First-principles data

We ran DFT (PBEsol) on tetragonal PdNiIn4 (space group P4/mmm, no. 123) and found that its bulk modulus is 93 GPa.
We ran PET-OMat-S (machine-learned potential) on orthorhombic Al8P5Bi3 (space group Amm2, no. 38) (remark: without LO-TO splitting) and found that its top optical phonon is 402 cm⁻¹.
When tetragonal HfVSb (space group I4/mmm, no. 139) (ε_biax = +0.5% in the (110) plane) is calculated with revTPSS, the density of states within about 0.2 eV of the Fermi level is 0.550 states/eV per atom.
When monoclinic Ti2TaS6 (space group C2/m, no. 12) is calculated with DFT (r2SCAN) (remark: doubtful: it includes the strain energy of another functional's geometry), the energy of formation is -1.43 eV per atom.
When AuYO2 (space group R-3m) is calculated with DFT (PBEsol) (remark: doubtful), the mean electron mass is 0.38 electron masses.
We ran hybrid DFT (HSE06) on hexagonal CuCrO2 (space group P63/mmc, no. 194) (two-up, two-down spin sequence) (remark: doubtful: the k-mesh, or the interpolation on it, may be too coarse) and found that its energy relative to the parallel start is 0.066 meV per Cr atom.
We ran DFT (r2SCAN) on WCo4Au4 (space group Cm) and found that its net moment is 0.81 μB per atom.
When cubic LiVIrAl (space group F-43m, no. 216) is calculated with DFT (PBEsol), the energy of formation is -0.58 eV per atom.
We ran BLYP on Fe2S3 (space group P21/m) (remark: doubtful: it includes the strain energy of another functional's geometry) and found that its energy of formation is -0.30 eV per atom.
When rhombohedral Ba6Mn2N6O (space group R-3, no. 148) is calculated with PBEsol+DMFT, the largest lasting moment of a d shell in the paramagnet is 0.812 μB, the largest instantaneous moment of a d shell is 1.860 μB and the mass enhancement of the quasiparticles is 1.658.
When CdTiTeO6 (space group P312) is calculated with DFT (PBEsol), the calculated band gap is 1.92 eV.
We ran DFT (PBEsol) on orthorhombic Y8C2BiPb3 (space group Amm2, no. 38) (remark: without LO-TO splitting) and found that its top optical phonon is 539 cm⁻¹.
We ran MACE-MPA-0 (machine-learned potential) on monoclinic Cu4ReTe3Se (space group Cm, no. 8) and found that its shear modulus (Hill average) is 19.88 GPa, its Young's modulus (Hill average) is 52.42 GPa, its Poisson's ratio (Hill average) is 0.318, its longitudinal speed of sound in a polycrystal is 3.176 km/s, its transverse speed of sound in a polycrystal is 1.640 km/s and its elastic Debye temperature is 193.6 K.
We ran hybrid DFT (HSE06) on Ga4Fe4N (space group I4/mmm) (remark: doubtful) and found that its density of states within about 0.2 eV of the Fermi level is 0.163 states/eV per atom, its spin polarisation near the Fermi level is 19.18 % and its largest spin moment on one atom is 2.760 μB.
When OsPt4Ni3 (space group I4/mmm) is calculated with AM05, the density of states within about 0.2 eV of the Fermi level is 1.618 states/eV per atom, the spin polarisation near the Fermi level is -30.10 % and the largest spin moment on one atom is 0.524 μB.
We ran WC on hexagonal FeCoSi (space group P63/mmc, no. 194) and found that its net moment is 0.66 μB per atom.